DD-RSH-CAM run on Sr3ScP3 (space group P21/c), interstitial Sc (remark: further charges may be stable) finished: ε(+3/+2) − E_v = 1.56 eV, E_c − ε(+3/+2) = 1.12 eV, ε(+2/+1) − E_v = 2.13 eV, E_c − ε(+2/+1) = 0.55 eV
r2SCAN meta-GGA run on MnP-type RhSb, (011) surface plane, terminated by Sb over Rh finished: surface energy = 0.9 J/m²
DD-RSH-CAM run on wurtzite GaSb (space group P63mc), Sn on Ga's site finished: ε(+1/0) − E_v = 0.76 eV, donor ionization energy (+1/0) = 0.00 eV
r2SCAN meta-GGA run on 4H-CSi (space group P6₃mc), C–H defect pair (C_Si–Hᵢ) finished: binding energy E_b ((C_Si–Hᵢ) (q = +1) formed from C_Si (q = 0) + Hᵢ (q = +1), energy cost of separating the pair) = 1.60 eV, binding energy E_b ((C_Si–Hᵢ) (q = 0) formed from C_Si (q = 0) + Hᵢ (q = 0), energy cost of separating the pair) = 2.37 eV, binding energy E_b ((C_Si–Hᵢ) (q = -1) formed from C_Si (q = 0) + Hᵢ (q = -1), energy cost of separating the pair) = 0.95 eV